Relaxed structures from a DFT study of these cases:
- bulk wurtzite Al0.75Y0.25N; ordered alloy with zigzag chains of the rarer cation, stress-free
- bulk fcc Ni; stress-free
- a shorted capacitor of wurtzite Al0.75Y0.25N (0001) between Ni(111) electrodes; 8 cation planes thick, ordered alloy with zigzag chains of the rarer cation, fcc Ni strained to fit the film, abrupt single-domain model

They can include metastable forms, forms that only their symmetry keeps from distorting, and reference structures, such as a clean host or a free molecule. Many lattices were held, and may come from another functional. Learned potentials proposed many of the starting structures, and made any amorphous part.

A periodic stack of film and electrode (24 Al, 32 N, 35 Ni and 8 Y atoms, net moment 24.9 μB), relaxed in r2SCAN+rVV10 with its third lattice vector free:
99
Lattice="6.4984 0 0 -3.4412 5.7344 0 2.3335 1.8183 30.6125" pbc="T T T"
Al -0.292 5.734 0.013
Y 2.784 5.468 0.145
N 1.588 3.226 1.785
N 4.783 2.914 1.918
N 0.055 5.672 1.863
N 2.976 5.722 2.432
Y 1.762 1.13 2.548
Al -0.052 3.908 2.499
Al 4.845 1.02 2.622
Al 3.162 3.849 2.64
N 4.599 1.118 4.451
N 3.118 3.571 4.456
N -0.121 3.844 4.454
N 1.677 1.036 4.881
Al 4.743 2.872 5.101
Y 2.884 5.662 5.133
Al 1.508 2.894 5.169
Al -0.202 5.749 5.153
N 4.798 2.91 7.041
N 1.538 3.167 7.004
N 0.055 5.643 6.991
N 2.987 5.722 7.46
Al 4.857 1.008 7.718
Y 1.784 1.095 7.719
Al -0.075 3.885 7.662
Al 3.149 3.855 7.722
N 4.592 1.108 9.557
N 3.112 3.58 9.561
N -0.137 3.851 9.608
N 1.668 1.033 10.027
Al 4.73 2.87 10.219
Al 1.506 2.896 10.292
Al -0.206 5.748 10.295
Y 2.875 5.658 10.265
N 1.539 3.159 12.132
N 0.042 5.652 12.136
N 4.795 2.907 12.167
N 2.976 5.717 12.565
Al -0.073 3.886 12.778
Al 3.147 3.859 12.845
Al 4.859 1.006 12.851
Y 1.756 1.086 12.866
N 4.61 1.11 14.688
N 3.123 3.586 14.678
N -0.116 3.857 14.732
N 1.629 1.006 15.21
Al 4.751 2.883 15.322
Al 1.528 2.888 15.412
Al -0.202 5.759 15.413
Y 2.814 5.614 15.525
N 1.648 3.228 17.233
N 0.138 5.702 17.236
N 4.86 2.961 17.271
Al 0.013 3.926 17.899
N 2.984 5.749 17.859
Y 1.817 1.127 17.982
Al 4.879 1.1 18.057
Al 3.242 3.865 18.092
Ni 2.743 5.777 19.997
Ni 4.201 1.697 20.285
Ni 6.512 2.54 20.28
Ni 2.316 3.303 20.317
Ni 4.622 4.136 20.285
Ni 0.383 4.981 20.28
Ni -1.491 6.614 20.525
Ni 5.651 1.358 22.221
Ni 1.816 4.676 22.242
Ni 1.403 2.234 22.34
Ni 3.716 3.021 22.284
Ni 6.018 3.849 22.279
Ni 4.083 5.453 22.291
Ni -0.063 6.29 22.34
Ni 5.123 2.713 24.25
Ni 2.837 1.911 24.281
Ni 0.919 3.553 24.292
Ni 3.211 4.35 24.272
Ni 5.508 5.171 24.288
Ni 1.316 5.996 24.278
Ni 3.59 6.812 24.273
Ni 2.74 5.667 26.225
Ni 4.994 6.557 26.239
Ni 4.22 1.597 26.289
Ni 6.485 2.434 26.262
Ni 2.345 3.243 26.3
Ni 4.635 4.024 26.282
Ni 0.42 4.869 26.281
Ni 7.849 2.21 28.204
Ni 4.163 5.395 28.172
Ni -0.152 6.232 28.23
Ni 2.186 6.913 28.195
Ni 1.903 4.606 28.264
Ni 3.722 2.858 28.433
Ni 5.992 3.713 28.39
N 5.442 5.259 29.763
N 6.961 2.846 29.939
N 2.134 5.653 30.057
N 3.881 2.769 30.499
Al 3.755 4.616 30.56
Al 7.076 4.637 30.602
